Crystal, Case, Method, Shortest distance from the molecule's O to the surface's Ir [Å], Net Bader charge of the adsorbed molecule [e]
bare Ir(111) surface, "Mo(CO)6 adsorbed, 1.02 nm² cell", r²SCAN+rVV10, 3.08, -0.05